Calculated properties

Rb5InBr6 (C2/m, No. 12) was studied in r2SCAN+rVV10, where its effective mass of electrons equals 1.00 m0.